First-principles data

The titanium–magnesium complex (Ti_{Hf}–Mg_{Hf}) in monoclinic HfO2 [P2_1/c, No. 14] (net spin 0 μB at charge 0 and 1 μB at charge -1, in a metastable form at charge -1) was studied in r2SCAN (remark: one charge is never the lowest (negative U); the host also self-traps holes; such energies were too low in their lab check), where its vertical absorption energy for exciting a valence band electron to the defect at charge 0 equals 4.03 eV.